Computed values

Crystal & Symmetry & System & Method & Result \\
\hline
cubic MoZn$_{3}$ & Pm$\bar{3}$m & neutral molybdenum antisite on the zinc site, cell size N$_{atoms}$ = 32 & SOGGA11 & density of states within about 0.4 eV of the Fermi level 0.373 states/eV per atom \\
trigonal SrMgAl$_{2}$Si$_{2}$ & P$\bar{3}$m1 & - & MS2 & density of states within about 0.4 eV of the Fermi level 0.280 states/eV per atom \\
rhombohedral Hf$_{2}$V$_{3}$Co & R$\bar{3}$m & neutral nitrogen interstitial, cell size N$_{atoms}$ = 24 & BEEF-vdW & density of states within about 0.4 eV of the Fermi level 1.048 states/eV per atom \\
SnZrNb2S8 & P3m1 & neutral Nb vacancy (site 1 of 2), 48-atom cell & r²SCAN+D3(BJ) & density of states within about 0.4 eV of the Fermi level 0.275 states/eV per atom \\
L12 Ni$_{3}$Ge & - & germanium-site beryllium, sublattice concentration 1/8 & GGA-PBEsol & density of states within about 0.4 eV of the Fermi level 0.821 states/eV per atom; spin polarisation near the Fermi level -2.92 %; net spin moment of the cell 0.590 μB; largest spin moment on one atom 0.032 μB \\
cubic LaPt$_{4}$Ag & F$\bar{4}$3m & - & HSE06 & density of states within about 0.4 eV of the Fermi level 0.434 states/eV per atom \\
tetragonal Zr$_{2}$Pd$_{9}$Al & P4/mmm & neutral aluminum antisite on the palladium site (site 3 of 4), cell size N$_{atoms}$ = 24 & BEEF-vdW & density of states within about 0.4 eV of the Fermi level 0.478 states/eV per atom \\
fluorite-type AuIn$_{2}$ & - & indium-site strontium, sublattice concentration 1/16 & WC & density of states within about 0.4 eV of the Fermi level 0.340 states/eV per atom \\
Y2RuIn3 & P63/mmc & - & TASK & density of states within about 0.4 eV of the Fermi level 0.451 states/eV per atom \\
In4Se3S2 & C2/m & - & GGA-PBEsol & density of states within about 0.4 eV of the Fermi level 0.244 states/eV per atom \\
tetragonal WPt$_{9}$In$_{2}$ & P4/mmm & - & LDA & density of states within about 0.4 eV of the Fermi level 0.532 states/eV per atom \\
hexagonal Zr$_{5}$Sn$_{3}$P & P6$_{3}$/mcm & tin-site cadmium, sublattice concentration 1/12 & r²SCAN+rVV10 & density of states within about 0.4 eV of the Fermi level 0.534 states/eV per atom \\